Calculated properties

DFT-HSE06 predicts that BaCaFSb (P4/nmm, tetragonal) (lattice parameters set to BaCaAsF values) (remark: without LO-TO splitting) has a top zone-centre optical mode of 261 1/cm. DFT-r2SCAN predicts that Zn2Cd2SeTe3 (C2) (on the lattice of Zn2Cd2STe3) (remark: without LO-TO splitting) has a top zone-centre optical mode of 211 1/cm. PET-OMAD-S+D3(BJ) (machine-learned potential) gives ordered Mg<sub>0.5</sub>Hg<sub>0.5</sub>S (R3m, rhombohedral) (remark: without LO-TO splitting) a top zone-centre optical mode of 347 1/cm. PET-MAD-S 1.6 (machine-learned potential) gives Al<sub>6</sub>Ga<sub>3</sub>Hf<sub>2</sub>Zr (Fmmm, orthorhombic) (+1.6% isotropic strain within the (001) plane) (remark: without LO-TO splitting) a top zone-centre optical mode of 312 1/cm. SevenNet-l3i5 (machine-learned potential) predicts that B<sub>7</sub>Bi<sub>3</sub>P<sub>2</sub>Sb<sub>2</sub> (R3m, rhombohedral) (at 7.5 GPa) (remark: without LO-TO splitting) has a top zone-centre optical mode of 787 1/cm. DFT-HSE06 gives Al<sub>2</sub>CFe<sub>2</sub>La<sub>2</sub> (C2/m, monoclinic) (+1.6% (001) biaxial strain, out-of-plane dimension fixed) (remark: without LO-TO splitting) a top zone-centre optical mode of 802 1/cm. DFT-HSE06 predicts that MgAgBi (P4/nmm) (remark: without LO-TO splitting) has a top zone-centre optical mode of 176 1/cm. DFT-PBEsol gives GaPSc<sub>2</sub> (Cmcm, orthorhombic) (+1% isotropic strain within the (001) plane) (remark: without LO-TO splitting) a top zone-centre optical mode of 363 1/cm. DFT-PBEsol predicts that In<sub>2</sub>SSc<sub>2</sub> (R-3m, rhombohedral) (-1.5% strain along [11-20], no Poisson relaxation) (remark: without LO-TO splitting) has a top zone-centre optical mode of 382 1/cm. PET-OMat-S (machine-learned potential) predicts that delta-Al<sub>3</sub>Pd<sub>2</sub> (-1% isotropic strain within the (11-20) plane) (remark: without LO-TO splitting) has a top zone-centre optical mode of 341 1/cm. DFT-r2SCAN predicts that AlCd<sub>3</sub>O<sub>6</sub>Sc (R3m, rhombohedral) (remark: without LO-TO splitting) has a top zone-centre optical mode of 718 1/cm. MACE-MPA-0 (machine-learned potential) predicts that ordered BeCd<sub>0.5</sub>Zn<sub>0.5</sub>Se<sub>2</sub> (P3m1, trigonal) (remark: without LO-TO splitting) has a top zone-centre optical mode of 539 1/cm.